formula & symmetry & theory & E − E(P312 ordering) [meV/atom] \\
\hline
CsGeBiI6 & P-31c & hybrid DFT (HSE06) & -0.009 \\